First-principles data

Hg₃Zn₄Se₇ [#146]
functional: PET-OMat-S (machine-learned potential)
lowest ω_opt(Γ) (< 0 if imaginary): 30.01 cm-1

2H-SiC [#186], +2.4% [112̄0]/[11̄00] shear strain
functional: Tersoff (force field)
lowest ω_opt(Γ) (< 0 if imaginary): 341.7 cm-1

LaY₃Sb₂Se₂ [#6]
functional: PET-OMAD-S (machine-learned potential)
lowest ω_opt(Γ) (< 0 if imaginary): 56.76 cm-1

NaAgCdGeSe₄ [#82]
functional: HSE06
lowest ω_opt(Γ) (< 0 if imaginary): 33.59 cm-1

NbSe₂ [#194]
functional: HSE06+D3(BJ)
lowest ω_opt(Γ) (< 0 if imaginary): 28.30 cm-1

Ag2Cu2TiSe4 [I-42m]
functional: MACE-MPA-0 (machine-learned potential)
lowest ω_opt(Γ) (< 0 if imaginary): 44.40 cm-1

Mo₃S₃Se₂Te [#156], ε = +1.6% along [11̄00], all other strain components zero
functional: PET-OMAD-S+D3(BJ) (machine-learned potential)
lowest ω_opt(Γ) (< 0 if imaginary): 27.77 cm-1

Ba₂ZnSeO₆ [#225]
functional: r²SCAN
lowest ω_opt(Γ) (< 0 if imaginary): 127.5 cm-1

VRh₂Ni [#123]
functional: SevenNet-l3i5 (machine-learned potential)
lowest ω_opt(Γ) (< 0 if imaginary): 76.95 cm-1

InGa₃P₃Sb [#156], (112̄0)-plane biaxial strain: +0.8%
functional: r²SCAN
lowest ω_opt(Γ) (< 0 if imaginary): 45.28 cm-1

Zr₂N₂Te [#194], at 5 GPa
functional: HSE06
lowest ω_opt(Γ) (< 0 if imaginary): 75.90 cm-1

LiRbKAs [#216]
functional: PET-MAD-S 1.6 (machine-learned potential)
lowest ω_opt(Γ) (< 0 if imaginary): -126.8 cm-1

InCuS₂ [#156], constrained to the YCuS₂ lattice
functional: r²SCAN
lowest ω_opt(Γ) (< 0 if imaginary): 65.91 cm-1

SnPd2Cu [Fm-3m]
functional: MACE-MPA-0 (machine-learned potential)
lowest ω_opt(Γ) (< 0 if imaginary): 110.4 cm-1

B₂CS [#122]
functional: PET-OMat-S (machine-learned potential)
lowest ω_opt(Γ) (< 0 if imaginary): 389.1 cm-1
direction-averaged lattice contribution to the thermal conductivity at room temperature: 125.7 W m-1 K-1
lattice thermal conductivity perpendicular to the c axis at room temperature: 122.0 W m-1 K-1
c-axis κ_lat at room temperature: 133.1 W m-1 K-1
isotopically pure lattice thermal conductivity κ_pure at room temperature, averaged over x, y and z: 141.4 W m-1 K-1

Sc₂S₂Te [#71], (100) plane strained biaxially by +4.5%, remaining dimensions unchanged
functional: GGA-PBEsol
lowest ω_opt(Γ) (< 0 if imaginary): 51.11 cm-1

monoclinic ZnWO₄, ε = +2.4% along [001], all other strain components zero
functional: GGA-PBEsol
lowest ω_opt(Γ) (< 0 if imaginary): 80.63 cm-1
average high-frequency dielectric constant: 5.415
static refractive index n(0) averaged over directions: 2.327
measured: unstrained ZnWO4 (P2/c): refractive index = 2.2

TaNbMo₈ [#65], (001)-plane biaxial strain: +1%
functional: MACE-MPA-0 (machine-learned potential)
lowest ω_opt(Γ) (< 0 if imaginary): 105.2 cm-1

BaS₂ [#71], (010)-plane biaxial strain: +2.4%
functional: HSE06
lowest ω_opt(Γ) (< 0 if imaginary): 98.51 cm-1

ScAg₃As₂O₈ [#12], at 8 GPa
functional: GGA-PBEsol
lowest ω_opt(Γ) (< 0 if imaginary): -62.18 cm-1

NaAgIn2S2Te2 [C2]
functional: MACE-MPA-0+D3(BJ) (machine-learned potential)
lowest ω_opt(Γ) (< 0 if imaginary): 31.98 cm-1

YB [#63]
functional: GGA-PBEsol
lowest ω_opt(Γ) (< 0 if imaginary): 137.6 cm-1
electron-phonon coupling strength λ: 0.393
electron mean free path (EMFP) at room temperature: 6.036 nm

Sc₆CoNi₃Zn₂ [#107]
functional: MACE-MPA-0 (machine-learned potential)
lowest ω_opt(Γ) (< 0 if imaginary): 69.14 cm-1

Sc₃Bi₂Se [#71]
functional: PET-OMAD-S (machine-learned potential)
lowest ω_opt(Γ) (< 0 if imaginary): 39.08 cm-1